First-principles data

amorphous InGaZnO4 with a low mass density of 5.24 g cm⁻³, Zn atom (neighbours O at 1.88, 1.96 and 2.00 Å; nearest metal In at 3.02 Å; 2.09 Å from the defect) at an O vacancy (charge +1; the missing O was bonded to 1 In and 2 Zn; nearest metals Zn at 2.1 Å, Zn at 2.2 Å, In at 2.2 Å, Zn at 3.5 Å and In at 5.0 Å) / DFT-r2SCAN (remark: not checked against measurements; a learned potential made the glass; the isotropic part lacks core polarization; this form is never the stable one in HSE06) / isotropic ⁶⁷Zn hyperfine coupling 28.4 MHz / principal ⁶⁷Zn hyperfine value (smallest in size) 23.9 MHz / principal ⁶⁷Zn hyperfine value (middle in size) 28.2 MHz / principal ⁶⁷Zn hyperfine value (largest in size) 33.0 MHz
a-In–Ga–Zn–O with cation ratio In:Ga:Zn = 1:1:4, Zn atom (neighbours O at 1.94, 1.96, 1.96 and 2.03 Å; nearest metal Zn at 2.64 Å; 3.41 Å from the defect) at an O vacancy (charge +1; the missing O was bonded to 1 Ga and 2 Zn; nearest metals Ga at 1.7 Å, Zn at 1.9 Å, Zn at 2.8 Å, Ga at 3.3 Å and Zn at 3.4 Å) / LAK on r2SCAN geometries (remark: not checked against measurements; a learned potential made the glass; the isotropic part lacks core polarization; this form is never the stable one in HSE06) / isotropic ⁶⁷Zn hyperfine coupling -9.4 MHz / principal ⁶⁷Zn hyperfine value (smallest in size) -9.3 MHz / principal ⁶⁷Zn hyperfine value (middle in size) -9.4 MHz / principal ⁶⁷Zn hyperfine value (largest in size) -9.6 MHz
a-In–Ga–Zn–O with cation ratio In:Ga:Zn = 5:1:6, Zn atom (neighbours O at 1.95, 1.96 and 1.97 Å; H at 1.75 and 1.85 Å; nearest metal Zn at 3.01 Å; 1.75 Å from the defect) at an O vacancy holding two H (charge +1; as two H on metals; the missing O was bonded to 4 Zn; nearest metals Zn at 1.8 Å, Zn at 1.9 Å, Zn at 1.9 Å, Zn at 2.1 Å and Ga at 3.5 Å) / HSE06 on r2SCAN geometries (remark: a learned potential made the glass; the structure isn't a minimum in HSE06; the isotropic part lacks core polarization; this form is never the stable one in HSE06) / isotropic ⁶⁷Zn hyperfine coupling -49.4 MHz / principal ⁶⁷Zn hyperfine value (smallest in size) -34.4 MHz / principal ⁶⁷Zn hyperfine value (middle in size) -55.0 MHz / principal ⁶⁷Zn hyperfine value (largest in size) -58.9 MHz
amorphous Ga-Zn oxide (Ga:Zn = 1:5), metal with the most spin at interstitial H (charge 0; with a neutral H atom or a hole on O) / DFT-r2SCAN (remark: a learned potential made the glass; the isotropic part lacks core polarization; such forms are almost never the stable ones; some sites aren't minima in HSE06; some sites ionize in HSE06) / isotropic ⁶⁷Zn hyperfine coupling (mean over 9 sites where that is Zn) -35.0 MHz / isotropic ⁶⁷Zn hyperfine coupling (lowest of 9 sites where that is Zn) -64.0 MHz / isotropic ⁶⁷Zn hyperfine coupling (highest of 9 sites where that is Zn) 13.0 MHz / scatter (1σ) of the isotropic ⁶⁷Zn hyperfine coupling (over 9 sites where that is Zn) 28 MHz / isotropic ⁶⁷Zn hyperfine coupling (mean over the 3 sites where it's bonded to 3 O and 1 H) -15.0 MHz / isotropic ⁶⁷Zn hyperfine coupling (mean over the 6 sites where it's bonded to 4 O and 1 H) -44.0 MHz
gallium zinc oxide (amorphous, 1 Ga per 2 Zn), Zn atom (neighbours O at 1.96, 1.99, 2.01 and 2.04 Å; nearest metal Zn at 2.69 Å; 4.57 Å from the defect) at an O vacancy (charge +1; the missing O was bonded to 1 Ga and 2 Zn; nearest metals Zn at 1.4 Å, Ga at 1.8 Å, Zn at 3.0 Å, Zn at 3.3 Å and Ga at 3.4 Å) / DFT-r2SCAN (remark: not checked against measurements; a learned potential made the glass; the isotropic part lacks core polarization; this form is never the stable one in HSE06) / isotropic ⁶⁷Zn hyperfine coupling 22.3 MHz / principal ⁶⁷Zn hyperfine value (smallest in size) 21.6 MHz / principal ⁶⁷Zn hyperfine value (middle in size) 21.8 MHz / principal ⁶⁷Zn hyperfine value (largest in size) 23.5 MHz
indium zinc oxide (amorphous, 1 In per 5 Zn), Zn atom (neighbours O at 1.89, 2.00, 2.01 and 2.02 Å; nearest metal Zn at 2.82 Å; 2.85 Å from the defect) at interstitial H (charge 0; as H on metal; nearest metals Zn at 1.7 Å, Zn at 1.7 Å, Zn at 2.5 Å, Zn at 2.9 Å and Zn at 3.0 Å) / HSE06 on r2SCAN geometries (remark: a learned potential made the glass; the structure isn't a minimum in HSE06; the isotropic part lacks core polarization; this form is never the stable one in HSE06) / isotropic ⁶⁷Zn hyperfine coupling -7.3 MHz / principal ⁶⁷Zn hyperfine value (smallest in size) -7.0 MHz / principal ⁶⁷Zn hyperfine value (middle in size) -7.3 MHz / principal ⁶⁷Zn hyperfine value (largest in size) -7.7 MHz
a-In–Ga–Zn–O with cation ratio In:Ga:Zn = 1:3:6, Zn atom (neighbours O at 1.89, 2.06 and 2.07 Å; nearest metal Zn at 2.64 Å; 1.95 Å from the defect) with the most spin in its sphere at an O vacancy (charge +1; the missing O was bonded to 4 Zn; nearest metals Zn at 1.9 Å, Zn at 2.0 Å, Zn at 2.8 Å, Zn at 2.9 Å and Zn at 3.2 Å) / HSE06 on r2SCAN geometries (remark: not checked against measurements; a learned potential made the glass; the isotropic part lacks core polarization; this form is never the stable one in HSE06) / isotropic ⁶⁷Zn hyperfine coupling 404 MHz / principal ⁶⁷Zn hyperfine value (smallest in size) 392 MHz / principal ⁶⁷Zn hyperfine value (middle in size) 394 MHz / principal ⁶⁷Zn hyperfine value (largest in size) 426 MHz
gallium zinc oxide (amorphous, 1 Ga per 1 Zn), Zn atom (neighbours O at 1.87, 1.92 and 1.97 Å; nearest metal Ga at 2.90 Å; 2.08 Å from the defect) at an O vacancy (charge +1; the missing O was bonded to 1 Ga and 2 Zn; nearest metals Ga at 1.8 Å, Zn at 2.1 Å, Zn at 2.2 Å, Ga at 2.9 Å and Ga at 3.3 Å) / DFT-r2SCAN (remark: not checked against measurements; a learned potential made the glass; the isotropic part lacks core polarization; this form is never the stable one in HSE06) / isotropic ⁶⁷Zn hyperfine coupling 175 MHz / principal ⁶⁷Zn hyperfine value (smallest in size) 165 MHz / principal ⁶⁷Zn hyperfine value (middle in size) 168 MHz / principal ⁶⁷Zn hyperfine value (largest in size) 191 MHz
amorphous In-Ga-Zn oxide (In:Ga:Zn = 2:3:1), Zn atom (neighbours O at 1.95, 2.11, 2.15, 2.26 and 2.38 Å; H at 1.76 Å; nearest metal Ga at 3.08 Å; 1.76 Å from the defect) at interstitial H (charge 0; as H on metal; nearest metals Zn at 1.8 Å, Ga at 2.6 Å, Ga at 2.7 Å, Ga at 2.9 Å and Zn at 3.1 Å) / LAK on r2SCAN geometries (remark: a learned potential made the glass; the isotropic part lacks core polarization; this form is never the stable one in HSE06) / isotropic ⁶⁷Zn hyperfine coupling 22.1 MHz / principal ⁶⁷Zn hyperfine value (smallest in size) 10.5 MHz / principal ⁶⁷Zn hyperfine value (middle in size) 16.6 MHz / principal ⁶⁷Zn hyperfine value (largest in size) 39.4 MHz
a-In–Ga–Zn–O with cation ratio In:Ga:Zn = 2:1:2, Zn atom (neighbours O at 1.97, 1.97 and 2.13 Å; nearest metal Ga at 2.84 Å; 1.9 Å from the defect) with the most spin in its sphere at an O vacancy (charge +1; the missing O was bonded to 2 In, 1 Ga and 1 Zn; nearest metals Zn at 1.9 Å, In at 2.2 Å, Ga at 2.4 Å, In at 2.6 Å and Zn at 3.1 Å) / LAK on r2SCAN geometries (remark: not checked against measurements; a learned potential made the glass; it may ionize in a larger cell; the isotropic part lacks core polarization; this form is never the stable one in HSE06) / isotropic ⁶⁷Zn hyperfine coupling 434 MHz / principal ⁶⁷Zn hyperfine value (smallest in size) 425 MHz / principal ⁶⁷Zn hyperfine value (middle in size) 427 MHz / principal ⁶⁷Zn hyperfine value (largest in size) 450 MHz
a-In–Ga–Zn–O with cation ratio In:Ga:Zn = 1:3:2, Zn atom (neighbours O at 1.88, 1.94, 1.95 and 2.36 Å; nearest metal Ga at 2.96 Å; 4.4 Å from the defect) at an O vacancy (charge +1; the missing O was bonded to 3 Ga; nearest metals Ga at 1.9 Å, Ga at 1.9 Å, Ga at 2.1 Å, Ga at 3.5 Å and Ga at 3.6 Å) / DFT-r2SCAN (remark: not checked against measurements; a learned potential made the glass; the isotropic part lacks core polarization; this form is never the stable one in HSE06) / isotropic ⁶⁷Zn hyperfine coupling 19.5 MHz / principal ⁶⁷Zn hyperfine value (smallest in size) 18.5 MHz / principal ⁶⁷Zn hyperfine value (middle in size) 19.4 MHz / principal ⁶⁷Zn hyperfine value (largest in size) 20.6 MHz
indium zinc oxide (amorphous, 1 In per 3 Zn), Zn atom (neighbours O at 2.00, 2.01, 2.05 and 2.08 Å; H at 1.68 Å; nearest metal Zn at 2.80 Å; 1.68 Å from the defect) at interstitial H (charge 0; as H on metal; nearest metals Zn at 1.7 Å, Zn at 2.0 Å, Zn at 2.2 Å, Zn at 2.7 Å and Zn at 2.8 Å) / LAK on r2SCAN geometries (remark: a learned potential made the glass; the structure isn't a minimum in HSE06; the isotropic part lacks core polarization; this form is never the stable one in HSE06) / isotropic ⁶⁷Zn hyperfine coupling -7.7 MHz / principal ⁶⁷Zn hyperfine value (smallest in size) -9.7 MHz / principal ⁶⁷Zn hyperfine value (middle in size) 10.9 MHz / principal ⁶⁷Zn hyperfine value (largest in size) -24.4 MHz
a-In–Ga–Zn–O with cation ratio In:Ga:Zn = 1:1:2, Zn atom (neighbours O at 1.84, 1.91 and 2.01 Å; nearest metal Zn at 2.90 Å; 1.96 Å from the defect) at an O vacancy (charge +1; the missing O was bonded to 2 In and 2 Zn; nearest metals Zn at 2.0 Å, In at 2.1 Å, In at 2.3 Å, Zn at 2.4 Å and In at 3.2 Å) / LAK on r2SCAN geometries (remark: not checked against measurements; a learned potential made the glass; the isotropic part lacks core polarization; this form is never the stable one in HSE06) / isotropic ⁶⁷Zn hyperfine coupling 15.9 MHz / principal ⁶⁷Zn hyperfine value (smallest in size) 7.7 MHz / principal ⁶⁷Zn hyperfine value (middle in size) 13.0 MHz / principal ⁶⁷Zn hyperfine value (largest in size) 26.8 MHz
indium zinc oxide (amorphous, 1 In per 2 Zn), Zn atom (neighbours O at 2.02, 2.04, 2.07, 2.11 and 2.13 Å; nearest metal Zn at 2.81 Å; 3.73 Å from the defect) at interstitial H (charge 0; as H on metal; nearest metals Zn at 1.7 Å, In at 2.1 Å, In at 2.5 Å, Zn at 2.9 Å and Zn at 3.0 Å) / LAK on r2SCAN geometries (remark: a learned potential made the glass; the structure isn't a minimum in HSE06; the isotropic part lacks core polarization; this form is never the stable one in HSE06) / isotropic ⁶⁷Zn hyperfine coupling -10.0 MHz / principal ⁶⁷Zn hyperfine value (smallest in size) -7.9 MHz / principal ⁶⁷Zn hyperfine value (middle in size) -10.0 MHz / principal ⁶⁷Zn hyperfine value (largest in size) -12.1 MHz
a-In–Ga–Zn–O with cation ratio In:Ga:Zn = 1:4:1, Zn atom (neighbours O at 1.89, 1.89, 2.15 and 2.32 Å; nearest metal Ga at 2.79 Å; 4.29 Å from the defect) at an O vacancy (charge +1; the missing O was bonded to 1 In and 2 Ga; nearest metals Ga at 1.7 Å, Ga at 2.2 Å, In at 2.5 Å, Ga at 3.1 Å and Ga at 3.4 Å) / LAK on r2SCAN geometries (remark: not checked against measurements; a learned potential made the glass; the isotropic part lacks core polarization; this form is never the stable one in HSE06) / isotropic ⁶⁷Zn hyperfine coupling 14.3 MHz / principal ⁶⁷Zn hyperfine value (smallest in size) 13.6 MHz / principal ⁶⁷Zn hyperfine value (middle in size) 14.2 MHz / principal ⁶⁷Zn hyperfine value (largest in size) 15.0 MHz